Computed values

Compound & Symmetry & System & Theory & Remark & Result \\
\hline
PbBaI & #166 & 2D form, 1 layer & MVS & - & vacuum work function 4.8 eV \\
Sn₂CuPt₉ & #123 & Oᵢ⁰ defect, 24-atom cell, from the pure elements & SevenNet-0 (machine-learned potential) & - & defect formation energy 0.2 eV \\
Ga₅Co₂Ba (100) surface & #71 & 4.0 Å film & PBEsol & - & vacuum work function 3.1 eV \\
Ag₄Pd₃ (010) surface & #71 & 4.0 Å film & HSE06 & - & calculated band-gap energy 0.0 eV \\
W₂P₃ (100) surface & #12 & 10.4 Å film & LDA & - & vacuum work function 5.5 eV \\
Ni₃Co₅Si₄ & #6 & Sb_Si defect (site 4 of 4), 1 in 8 & r2SCAN+rVV10 & doubtful: it includes the strain energy of another functional's geometry & substitution energy E_sub 2.3 eV \\
RuFeSrO₆ & #149 & - & PBEsol+U & doubtful: the cell isn't fully relaxed & magnetic moment per atom 0.4 μB/atom \\
Hf₃Te₂ & #139 & - & LDA+SOC & - & D(E) averaged from about 0.4 eV below to about 0.4 eV above E_F 0.648 states/eV per atom \\
AlAg₂Y₃ (10-10) surface & #164 & 4.4 Å film & HSE06 & - & calculated band-gap energy 0.0 eV \\
Ga₂CoTi₆ & #189 & - & PBEsol & - & elastic stiffness c33 205.9 GPa; elastic stiffness c44 68.82 GPa; polycrystalline Poisson's ratio ν (Hill average) 0.291 \\
CrTiC & #160 & - & WC & - & D(E) averaged from about 0.2 eV below to about 0.2 eV above E_F 0.870 states/eV per atom; Fermi-surface average of v_F 2.285 10⁵ m/s \\
Rh₈Ti & - & (110) thin film, about 11 Å thick ({100} on the underlying cubic axes), with Ru for the outermost Rh & HSE06 & - & D(E) averaged from about 0.2 eV below to about 0.2 eV above E_F 0.847 states/eV per atom \\